rev-vdW-DF2 predicts that one Y atom on free-standing monolayer 1H-NbS2 with one S vacancy in the upper face (where it lands from above) (remark: the same calculation in r2SCAN+rVV10 missed its lab check) has an out-of-plane position relative to the sheet center plane of 2.51 Å. r2SCAN+rVV10 gives one Ir atom on defective free-standing monolayer 1H-MoS2 (a single V_S in the upper face) under 4% biaxial tension (at the top of the penetration barrier) an out-of-plane position relative to the sheet center plane of -1.23 Å, a Bader charge of Ir of -0.07 e, an Ir magnetic moment (Hirshfeld) of 0.17 Bohr magnetons, a net spin moment of 1 Bohr magnetons, a closest Ir–S distance of 2.15 Å and a closest Ir–Mo distance of 2.52 Å. r2SCAN+rVV10 predicts that Au/InSe monolayer with one upper-face Se monovacancy (one Au atom, no substrate) (adatom arriving from the upper side, at its relaxed position) (remark: this method missed its lab check) has an out-of-plane position relative to the sheet center plane of 2.46 Å. r2SCAN+rVV10 predicts that isolated platinum atom on a free-standing hexagonal BN monolayer with a single nitrogen vacancy (adsorption minimum, atom coming from beneath the sheet) (remark: this method missed its lab check) has an out-of-plane position relative to the sheet center plane of -1.51 Å. r2SCAN+rVV10 gives Fe adatom on freestanding 1T-PtSe2 (monolayer) with an isolated Pt vacancy (at the top of the penetration barrier) an out-of-plane position relative to the sheet center plane of -1.08 Å, a Bader charge of Fe of 0.81 e, a Fe magnetic moment (Hirshfeld) of 3.21 Bohr magnetons, a net spin moment of 2 Bohr magnetons, a closest Fe–Se distance of 2.33 Å and a closest Fe–Pt distance of 2.54 Å. r2SCAN+rVV10 predicts that one indium atom on an unsupported 1H-phase MoS2 monolayer with one sulfur vacancy on the upper side (at the top of the penetration barrier) has an out-of-plane position relative to the sheet center plane of -1.35 Å, a Bader charge of In of 0.72 e, an In magnetic moment (Hirshfeld) of 0.04 Bohr magnetons, a net spin moment of 1 Bohr magnetons, a closest In–S distance of 2.26 Å and a closest In–Mo distance of 2.51 Å. r2SCAN+rVV10 gives one K atom on substrate-free monolayer 1H-WSe2 with a W-centred vacancy including three of its first-shell Se atoms (cut from the top face) (at the top of the penetration barrier) an out-of-plane position relative to the sheet center plane of -0.58 Å, a Bader charge of K of 0.72 e, a K magnetic moment (Hirshfeld) of 0.02 Bohr magnetons, a net spin moment of 1 Bohr magnetons, a closest K–Se distance of 2.86 Å and a closest K–W distance of 3.25 Å. r2SCAN+rVV10 predicts that lone molybdenum atom on a free-standing one-layer h-BN membrane with a 21.8° pentagon/heptagon tilt grain boundary of the B-B bonded type (adsorption minimum, atom coming from beneath the sheet) (remark: this method missed its lab check) has an out-of-plane position relative to the sheet center plane of -2.43 Å.